Computed values

When Sr on Hf's site in monoclinic HfO2 (P21/c) (net spin 1 μB at charge -1 and 0 μB at charge -2) is calculated with r2SCAN + one-dimensional multiphonon theory with HSE06 coupling (remark: one charge is never the lowest (negative U); the host also self-traps holes; from an extrapolated curve; near or past the s-wave limit, so it only shows fast capture; such values missed their lab check badly, and real capture can be far faster), the hole capture cross-section σ_p at 300 K via direct multiphonon emission, defect charge q = -2 before capture is 5.6e-15 cm².